Relaxed structures from a DFT study of randomly placed I atoms on W sites in W (Im-3m); 6.0 per 100 lattice sites

They can include metastable forms, forms that only their symmetry keeps from distorting, and reference structures, such as a clean host or a free molecule. Many lattices were held, and may come from another functional. Learned potentials proposed many of the starting structures, and made any amorphous part.

A periodic cell (12 I and 188 W atoms), relaxed in PBEsol with the lattice free:
200
Lattice="-3.1627 -6.3249 -12.658 3.1616 -12.65 6.3293 -14.2337 -1.5824 4.7479" pbc="T T T"
W -4.751 -7.851 -11.074
W -6.346 -9.471 -9.469
W -3.15 -9.473 -9.46
W -6.302 -6.348 -9.453
W -3.142 -6.339 -9.489
W -1.554 -14.207 -7.883
W -1.572 -11.063 -7.893
W -7.904 -11.006 -7.903
W -14.217 -7.86 -7.894
W -11.061 -7.898 -7.913
W -7.908 -7.902 -7.903
W -4.748 -7.901 -7.91
W -1.586 -7.908 -7.902
W -4.738 -4.798 -7.905
W -4.738 -11.042 -7.835
W -12.672 -6.342 -6.351
W -6.329 -15.805 -6.324
W -3.133 -15.796 -6.284
W -12.642 -12.682 -6.29
W -9.499 -12.63 -6.301
W -6.308 -12.619 -6.301
W -3.15 -12.627 -6.331
W -15.837 -9.451 -6.289
W -12.619 -9.48 -6.303
W -9.477 -9.487 -6.331
W -6.331 -9.471 -6.317
W -3.158 -9.479 -6.308
W -9.47 -6.357 -6.336
W -6.313 -6.347 -6.315
W -3.164 -6.344 -6.341
W -1.567 -14.213 -4.806
W -11.065 -11.075 -4.755
W -1.588 -11.055 -4.765
W -11.079 -7.97 -4.777
W -7.901 -7.907 -4.769
W -4.746 -7.909 -4.754
W -1.586 -7.905 -4.758
W -7.848 -4.742 -4.756
W -1.587 -4.75 -4.829
W -7.952 -17.398 -4.738
I -4.769 -17.405 -4.743
W -1.513 -17.403 -4.736
W -14.228 -14.224 -4.734
W -11.073 -14.211 -4.733
W -7.92 -14.228 -4.691
W -4.754 -14.166 -4.738
W -14.216 -11.067 -4.689
W -7.901 -11.064 -4.744
W -4.747 -11.065 -4.749
W -14.231 -7.902 -4.744
W -4.745 -4.757 -4.745
W -9.496 -18.967 -3.169
W -12.642 -15.799 -3.151
W -9.503 -15.814 -3.157
W -3.189 -15.833 -3.187
W 0.037 -15.847 -3.193
W -9.493 -12.655 -3.155
W -12.646 -12.648 -3.151
W -6.346 -12.631 -3.16
W -3.206 -12.605 -3.205
W 0.017 -12.624 -3.243
W -9.489 -9.51 -3.219
W -6.321 -9.489 -3.18
W -3.163 -9.483 -3.169
W -15.812 -6.345 -3.166
W -9.468 -6.34 -3.198
W -6.321 -6.33 -3.174
W -3.188 -6.347 -3.196
W -6.323 -3.161 -3.158
W -3.181 -3.155 -3.175
W -6.349 -19.001 -3.144
W -6.355 -15.786 -3.145
W -12.658 -9.494 -3.147
W -12.673 -6.359 -3.147
I -1.705 -14.33 -1.7
W -11.135 -7.91 -1.657
W -7.843 -7.912 -1.674
W -14.214 -20.53 -1.57
W -14.219 -17.382 -1.584
W -11.068 -17.393 -1.57
W -7.911 -17.399 -1.635
W -14.22 -14.223 -1.593
W -11.071 -14.247 -1.586
W -7.903 -14.239 -1.59
W -4.812 -14.229 -1.566
W -14.243 -11.07 -1.588
W -11.086 -11.106 -1.608
W -7.894 -11.096 -1.6
W -4.759 -11.062 -1.596
W -1.61 -11.002 -1.617
W -14.246 -7.914 -1.605
W -4.736 -7.911 -1.597
W -1.589 -7.94 -1.604
W -14.222 -4.754 -1.598
W -7.892 -4.715 -1.599
W -4.791 -4.743 -1.588
I -1.585 -4.745 -1.613
W -1.586 -1.531 -1.567
W -4.751 -17.405 -1.518
W -11.078 -4.734 -1.538
W -0.013 -9.448 -0.075
W -12.663 -18.965 0.005
W 0.012 -15.881 0.004
W -12.648 -15.813 -0.011
W -9.512 -15.786 -0.035
W -6.322 -15.788 -0.008
W -3.187 -15.845 0.036
W -12.661 -12.657 -0.01
W -9.503 -12.707 -0.01
W -6.339 -12.642 -0.005
W -3.251 -12.625 0.019
W -12.707 -9.498 0
I -9.488 -9.509 -0.008
W -6.286 -9.496 -0.015
W -3.176 -9.503 -0.009
W -3.233 -6.401 -0.013
W 0.071 -6.395 0.002
W -12.716 -6.333 -0.006
I -9.461 -6.325 0.006
W -6.312 -6.32 -0.017
W -6.353 -3.159 -0.004
W -9.49 -3.09 -0.004
W -3.226 -3.111 0.004
W 0.016 -3.078 0.001
I 0.066 -12.621 0.074
W -4.744 -7.909 1.528
W -11.069 -4.728 1.535
W -11.113 -17.39 1.58
I -7.919 -17.388 1.581
W 1.621 -14.27 1.617
W -11.064 -14.238 1.567
W -7.897 -14.195 1.572
W -4.756 -14.235 1.596
W -14.232 -11.068 1.568
W -11.091 -11.105 1.58
W -7.881 -11.091 1.594
W -4.756 -11.082 1.573
W -1.643 -11.05 1.605
W 1.553 -11.055 1.585
W -14.236 -7.926 1.557
W -11.125 -7.918 1.649
W -1.603 -7.931 1.557
I -1.605 -4.754 1.621
W -14.227 -4.744 1.555
W -7.887 -4.727 1.61
W -4.796 -4.733 1.583
W -7.898 -1.583 1.593
W -4.748 -1.629 1.585
W -1.608 -14.26 1.656
W -7.844 -7.914 1.672
W -12.574 -15.825 3.144
W -12.617 -12.626 3.12
W -9.478 -12.643 3.109
W -3.213 -9.51 3.135
W -12.614 -6.357 3.149
W -6.341 -6.302 3.14
W -12.688 -3.144 3.142
W -9.458 -3.122 3.136
W -9.496 -15.807 3.183
W -6.302 -15.787 3.183
W -6.326 -12.653 3.157
W -3.18 -12.662 3.161
W -0.022 -12.715 3.231
W -12.647 -9.492 3.156
W -9.5 -9.508 3.209
W -6.347 -9.513 3.162
I 0.022 -9.472 3.177
W -9.479 -6.329 3.199
W -3.169 -6.32 3.174
W 0.034 -6.27 3.185
W -6.336 -3.156 3.17
W -11.024 -14.256 4.722
W -7.883 -14.242 4.709
W -4.731 -14.224 4.745
W -11.092 -11.057 4.728
W -7.883 -11.055 4.733
W -4.752 -11.127 4.742
W -1.608 -11.091 4.73
I -11.07 -4.698 4.742
W -1.597 -14.251 4.775
W 1.611 -11.086 4.784
W -11.055 -7.959 4.77
W -7.946 -7.903 4.768
I -4.747 -7.894 4.77
W -1.543 -7.878 4.775
W -7.852 -4.74 4.764
W -9.488 -15.86 6.335
I -9.468 -12.664 6.333
W -6.29 -12.664 6.33
W -3.19 -12.68 6.302
W 0.014 -12.64 6.322
W -12.625 -9.469 6.317
W -9.486 -9.45 6.341
W -6.363 -9.511 6.367
W -12.611 -6.325 6.361
W -11.086 -14.249 7.934
W -7.887 -14.239 7.948
W -11.014 -11.051 7.947
W -7.879 -11.029 7.939
W -9.48 -12.647 9.556

A periodic cell (12 I and 188 W atoms), relaxed in PBEsol with the lattice free:
200
Lattice="0.005 -6.3367 -12.6713 -12.6607 -6.3239 3.1663 -6.3294 12.6511 -6.322" pbc="T T T"
W -6.308 6.295 -18.899
W -7.832 4.739 -17.398
W -15.845 -0.025 -15.787
I -12.651 -0.032 -15.784
W -9.428 -0.021 -15.814
W -6.329 0.01 -15.813
W -3.168 0.018 -15.808
W -9.457 3.114 -15.789
W -12.672 3.191 -15.79
W -6.305 3.151 -15.809
W -6.317 6.311 -15.808
W -17.402 -1.604 -14.216
W -14.264 -1.616 -14.206
W -11.063 -1.587 -14.2
W -7.909 -1.563 -14.233
W -4.753 -1.516 -14.236
W -17.408 1.571 -14.16
W -14.247 1.591 -14.217
W -11.059 1.589 -14.21
W -7.896 1.576 -14.229
W -4.743 1.574 -14.235
W -11.071 4.744 -14.177
W -7.9 4.731 -14.241
W -3.075 -6.314 -12.667
W -15.819 -3.172 -12.659
W -12.656 -3.159 -12.652
W -9.493 -0.002 -12.655
W -3.159 0.016 -12.655
W -6.335 3.143 -12.67
W -15.814 3.164 -12.656
W -9.487 6.309 -12.657
W -6.356 6.29 -12.696
W -12.701 -6.29 -12.625
W -9.578 -6.296 -12.58
I -6.572 -6.314 -12.648
W -9.509 -3.138 -12.643
W -6.359 -3.062 -12.633
W -3.115 -3.109 -12.629
W -15.813 -0.02 -12.648
W -12.659 -0.002 -12.586
W -6.329 0.014 -12.647
W -12.658 3.149 -12.647
W -9.481 3.149 -12.646
W -14.25 -7.887 -11.065
W -14.241 -4.739 -11.074
W -11.106 -4.722 -11.054
W -1.572 -4.741 -11.058
W -17.397 -1.596 -11.075
W -14.246 -1.592 -11.062
W -11.075 -1.584 -11.06
W -7.917 -1.565 -11.074
W -4.74 -1.564 -11.068
W -1.582 -1.575 -11.071
W -17.407 1.576 -11.128
W -14.235 1.579 -11.068
W -11.063 1.576 -11.069
W -7.908 1.57 -11.08
W -4.746 1.579 -11.08
W -14.239 4.727 -11.093
W -11.072 4.711 -11.102
W -7.908 4.718 -11.082
W -4.746 4.668 -11.14
W -7.94 7.861 -11.114
W -8.002 -7.912 -11.048
I -4.608 -7.948 -11.007
W -11.095 -7.826 -10.996
W -7.982 -4.689 -11.021
W -4.747 -4.673 -11.002
W -12.653 6.303 -9.576
W -12.672 -6.3 -9.471
W -9.51 -6.302 -9.458
W -15.819 -3.179 -9.51
W -12.664 -3.161 -9.487
W -9.503 -3.155 -9.492
W -3.165 -3.162 -9.503
W -6.336 -3.14 -9.481
W -15.788 -0.034 -9.534
W -12.65 -0.014 -9.499
W -9.497 0 -9.493
W -6.336 -0.008 -9.5
W -3.168 -0.015 -9.511
W -12.644 3.149 -9.506
W -9.495 3.147 -9.506
W -6.351 3.12 -9.519
W -15.792 3.178 -9.536
W -9.5 6.256 -9.511
W -6.36 6.314 -9.506
W -6.259 9.414 -9.48
W -12.674 -9.453 -9.437
W -9.472 -9.459 -9.44
W -6.351 -6.313 -9.412
W -3.112 -6.298 -9.446
I -17.378 1.537 -7.962
W -14.263 4.711 -7.951
W -11.045 4.696 -7.952
W -17.372 4.764 -7.956
W -11.09 -7.898 -7.897
W -7.918 -7.906 -7.896
W -1.573 -4.753 -7.928
W -14.249 -4.75 -7.914
W -11.081 -4.739 -7.915
W -7.912 -4.748 -7.906
W -4.746 -4.75 -7.922
W -14.24 -1.587 -7.917
W -11.082 -1.586 -7.932
W -7.908 -1.596 -7.935
W -4.748 -1.579 -7.937
W -1.575 -1.588 -7.944
W -4.735 1.516 -7.923
W -14.185 1.565 -7.91
W -11.079 1.569 -7.937
W -7.907 1.581 -7.933
W -7.955 4.733 -7.915
I -4.748 4.743 -7.939
W -11.07 7.865 -7.923
W -7.878 7.87 -7.88
W -15.792 -3.2 -6.351
W -3.18 -3.174 -6.424
W -9.494 -0.003 -6.402
W -6.328 -0.025 -6.356
W -3.158 -0.015 -6.362
I -12.644 6.271 -6.383
W -12.668 -9.483 -6.332
W -12.659 -6.316 -6.328
W -9.491 -6.338 -6.339
W -6.317 -6.322 -6.332
W -12.651 -3.164 -6.345
W -9.497 -3.175 -6.348
W -6.324 -3.169 -6.349
W -15.776 -0.013 -6.329
W -12.648 -0.003 -6.35
W -12.644 3.102 -6.325
W -6.344 3.147 -6.341
W -3.145 3.146 -6.326
W -15.798 3.164 -6.313
W -9.495 3.152 -6.325
W -15.813 6.302 -6.342
W -9.443 6.308 -6.321
W -6.35 6.336 -6.291
W -9.442 9.421 -6.272
W -6.316 9.478 -6.296
W -11.069 -7.914 -4.768
W -11.074 -4.762 -4.79
W -7.921 -4.76 -4.785
W -4.753 -4.778 -4.796
W -14.243 -4.741 -4.772
W -14.193 -1.581 -4.755
W -11.102 -1.606 -4.844
W -7.875 -1.606 -4.809
W -4.742 -1.586 -4.804
W -1.59 -1.596 -4.82
W -11.088 1.593 -4.79
W -7.872 1.626 -4.799
W -4.76 1.596 -4.832
W -1.622 1.614 -4.799
W -17.386 1.619 -4.66
W -14.25 1.556 -4.739
W -17.403 4.66 -4.711
W -14.308 4.659 -4.744
W -11 4.701 -4.746
W -7.88 4.739 -4.742
W -4.736 4.746 -4.676
W -11.026 7.901 -4.721
W -7.879 7.902 -4.722
W -4.747 7.909 -4.723
W -14.248 7.96 -4.75
I -9.395 0.074 -3.292
W -12.669 -9.475 -3.208
W -12.67 -6.336 -3.242
W -9.479 -6.345 -3.207
W -9.471 -3.269 -3.198
W -12.683 -3.214 -3.214
W -6.379 -3.2 -3.206
I -3.159 -3.184 -3.157
W -12.72 0.026 -3.188
W -6.261 -0.015 -3.25
W -3.218 0.067 -3.232
W -12.672 3.119 -3.166
W -9.513 3.226 -3.157
W -6.356 3.213 -3.183
W -3.139 3.194 -3.171
W -15.82 0.031 -3.124
W -15.817 3.17 -3.137
W -11.063 -4.817 -1.686
W -4.774 -1.666 -1.652
W -7.909 -4.765 -1.612
W -7.9 -1.653 -1.618
W -14.297 -1.557 -1.585
W -14.259 1.579 -1.56
W -11.112 1.663 -1.551
W -7.983 1.654 -1.578
I -4.659 1.709 -1.6
I -11.175 -1.668 -1.548
W -1.588 -1.629 -1.546
W -1.577 1.585 -1.529
I -12.775 -6.455 -0.054
W -9.454 -3.175 0.005
W -6.32 -3.186 -0.028
W -12.709 -3.079 0.017
I -11.006 -4.628 1.672

A periodic cell (12 I and 188 W atoms), relaxed in PBEsol with the lattice free:
200
Lattice="-0.0085 12.6548 6.3235 0.0029 6.3321 -12.6566 -15.8344 0.007 0.0072" pbc="T T T"
W -14.218 7.886 -11.102
W -11.06 7.903 -11.067
W -7.925 7.907 -11.088
W -4.769 7.858 -11.09
W -1.604 7.871 -11.112
I -15.695 9.437 -9.557
W -15.827 6.289 -9.473
W -12.661 6.327 -9.486
W -9.507 6.328 -9.489
W -6.346 6.324 -9.543
W -3.175 6.324 -9.489
W -3.265 9.441 -9.497
W -12.58 9.489 -9.484
W -9.503 9.485 -9.488
W -6.369 9.473 -9.472
W -12.638 12.676 -9.452
W -6.377 12.689 -9.465
W -14.213 14.312 -7.97
W -1.612 14.336 -7.999
W -7.929 4.735 -7.936
W -4.733 4.724 -7.928
W -1.586 4.734 -7.909
W -14.267 4.752 -7.916
W -11.072 4.783 -7.915
W -1.593 7.836 -7.882
W -14.201 7.872 -7.883
W -11.065 7.922 -7.911
W -7.946 7.939 -7.937
W -4.747 7.92 -7.92
W -14.124 11.056 -7.908
W -11.045 11.059 -7.91
W -7.921 11.089 -7.922
I -1.844 11.071 -7.914
W -11.042 14.235 -7.938
W -7.913 14.251 -7.924
W -4.784 14.258 -7.913
W -4.838 11.094 -7.824
W -3.104 6.314 -6.356
I -15.589 12.65 -6.363
W -9.499 12.661 -6.386
I -12.642 15.86 -6.355
W -3.225 15.885 -6.363
W -0.063 15.916 -6.356
W -9.439 3.165 -6.309
W -0.05 3.159 -6.308
W -15.826 6.31 -6.316
W -9.552 6.327 -6.321
I -6.375 6.334 -6.337
W -12.656 6.395 -6.317
W -3.233 9.426 -6.272
W -12.635 9.487 -6.308
W -9.494 9.495 -6.323
W -6.371 9.541 -6.305
W -12.586 12.592 -6.335
W -6.374 12.664 -6.313
W -3.285 12.675 -6.303
W -9.454 15.836 -6.331
W -6.361 15.828 -6.333
W -6.353 18.959 -6.334
W -15.83 9.413 -6.241
W -4.74 4.718 -4.798
W -4.742 7.916 -4.759
W -11.077 11.039 -4.756
W -7.908 11.071 -4.761
W -7.895 14.271 -4.768
W -7.916 17.418 -4.756
W -4.765 17.41 -4.761
W -7.937 4.72 -4.711
W -1.582 4.742 -4.745
W -14.281 4.779 -4.729
W -11.064 4.76 -4.726
W -14.254 7.917 -4.74
W -11.089 7.916 -4.748
W -7.952 7.919 -4.717
W -1.574 7.885 -4.73
W -14.207 11.024 -4.682
W -1.596 10.997 -4.671
W -4.768 11.074 -4.727
W -11.079 14.249 -4.749
W -14.197 14.264 -4.726
W -4.821 14.252 -4.745
I -1.688 14.293 -4.678
W -14.263 17.43 -4.739
W -11.06 17.444 -4.733
W -1.604 17.451 -4.75
W -6.35 3.138 -3.186
W -3.151 3.139 -3.196
W -15.826 3.171 -3.157
W -9.501 3.165 -3.154
W -15.805 6.327 -3.172
W -12.662 6.333 -3.211
W -9.529 6.326 -3.167
W -6.406 6.309 -3.158
W -3.101 6.322 -3.236
W -9.513 9.436 -3.155
W -12.658 9.493 -3.153
W -6.36 9.517 -3.171
W -3.142 9.508 -3.176
W -12.713 12.657 -3.158
I -9.529 12.689 -3.159
W -6.313 12.664 -3.161
W -6.352 15.83 -3.16
W -9.502 15.887 -3.158
W -12.66 3.168 -3.112
W -15.816 9.482 -3.135
W -15.815 12.64 -3.073
W -3.217 12.639 -3.112
W -12.663 15.834 -3.149
W -15.815 15.865 -3.122
W -3.214 15.858 -3.135
W -4.756 1.512 -1.587
W -14.256 1.578 -1.586
W -11.07 1.576 -1.574
W -7.923 1.578 -1.581
W -1.583 1.578 -1.599
W -14.265 4.733 -1.6
W -11.056 4.722 -1.589
W -7.964 4.738 -1.577
I -4.735 4.691 -1.61
W -1.542 4.744 -1.609
W -11.056 7.928 -1.605
W -7.967 7.913 -1.562
I -4.759 7.936 -1.568
W -1.536 7.917 -1.584
W -14.265 7.952 -1.601
W -14.266 11.088 -1.566
W -11.104 11.074 -1.562
W -4.753 11.14 -1.574
W -1.593 11.072 -1.561
W -14.28 14.23 -1.584
W -7.899 14.246 -1.566
W -4.751 14.231 -1.579
W -11.081 14.25 -1.559
W -7.898 11.055 -1.549
W -1.595 14.233 -1.541
W -15.825 3.166 -0.056
W -15.832 0.02 -0.003
W -9.501 0.005 0.003
W -12.66 0.051 0.004
W -12.657 3.103 -0.006
W -6.407 3.089 -0.012
W -3.111 3.086 -0.006
W -9.518 3.153 0.006
I -12.659 6.329 0.013
W -9.488 6.334 0.008
W -0.013 6.346 -0.022
W -6.462 6.389 0.044
W -3.045 6.376 0.04
W -15.829 9.514 0.005
W -9.514 9.505 0.004
W -6.378 9.547 0.02
W -3.151 9.546 0.02
W -12.658 9.57 -0.005
W -12.674 12.616 0.01
W -6.345 12.673 0.01
W -3.174 12.669 0.02
W -0.005 12.655 0.01
I -12.661 15.808 0.01
W -6.349 15.755 -0.011
W -3.178 15.815 -0.001
W -9.499 12.655 0.063
W -1.527 4.771 1.504
W -11.045 4.729 1.603
W -7.964 4.743 1.587
W -14.22 4.755 1.555
I -4.768 4.751 1.585
W -7.93 7.93 1.595
W -14.281 7.95 1.587
W -11.061 7.952 1.592
W -4.766 7.987 1.632
W -1.591 7.953 1.566
W -14.267 11.094 1.581
W -11.074 11.091 1.589
W -7.926 11.081 1.595
W -4.765 11.093 1.577
W -1.589 11.089 1.577
W -14.277 14.224 1.61
W -11.062 14.223 1.622
W -7.914 14.22 1.597
W -4.76 14.228 1.58
W -1.605 14.233 1.573
W -15.816 6.437 3.088
W -3.219 6.41 3.136
W -15.834 9.539 3.14
W -12.664 9.512 3.102
W -9.511 6.334 3.168
W -9.508 9.506 3.159
W -6.35 9.518 3.177
W -3.17 9.528 3.162
W -15.836 12.674 3.161
W -12.672 12.662 3.167
W -9.513 12.665 3.169
W -6.354 12.65 3.157
W -3.171 12.652 3.154
W -14.292 11.124 4.712
W -11.057 11.104 4.71
W -7.914 11.084 4.745
W -4.763 11.082 4.741
W -1.607 11.107 4.726
W -3.17 12.652 6.323
